Calculated properties

Formula; System; Method; Remark; Result
amorphous SiO2 surface bearing 4.1 OH groups per nm²; "reaction MoF6 → MoF5* + F* at a full inhibitor layer of butylphosphonic acid (bound by BuPO3H2 + OH* → PC4H10O3* + H2O; 3.4 per nm²), simulation cell cross-section 1.45 nm²"; r2SCAN+rVV10; "an unconfirmed saddle; one patch of a glass that a learned potential made; the slab has a lower form"; "reacting Mo-O distance at the transition state 2.22 Å; reacting F-Si distance at the transition state 2.07 Å; reacting Mo-F distance at the transition state 2.04 Å; reacting O-Si distance at the transition state 1.85 Å"
amorphous Al2O3 surface bearing 7.2 OH groups per nm²; "reaction Mo(CO)6 → Mo(CO)5* + CO at a full inhibitor layer of pivalic acid (bound by tBuCOOH + OH* → C5H9O2* + H2O; 3.6 per nm²), less one molecule per cell,, simulation cell cross-section 1.11 nm²"; r2SCAN+rVV10; "one patch of a glass that a learned potential made; the slab has a lower form"; "reacting Mo-O distance at the transition state 2.89 Å; reacting Mo-C distance at the transition state 3.24 Å"
amorphous Si3N4 with 4.3 NH2 and 4.3 NH per nm²; "reaction [C5H7O2]* + Mo(CO)6 → [C5H7O2]Mo(CO)5* + CO at a full inhibitor layer of acetylacetone (enol) (bound by Hacac + NH2* → C5H7O2* + NH3; 3.4 per nm²), 1.16 nm² cell"; r2SCAN+rVV10; "one patch of a glass that a learned potential made; the slab has a lower form"; "reacting Mo-O distance at the transition state 2.73 Å; reacting Mo-C distance at the transition state 2.81 Å"
Mo(110) (clean surface); "reaction [O]* + Mo(CO)6 → [O]Mo(CO)5* + CO at a full inhibitor layer of CF3COOH (bound by CF3COOH → C2OF3* + O* + ½ H2; 3.9 per nm²), simulation cell cross-section 1.54 nm²"; r2SCAN+rVV10; -; "reacting Mo-O distance at the transition state 3.87 Å; reacting Mo-C distance at the transition state 3.03 Å"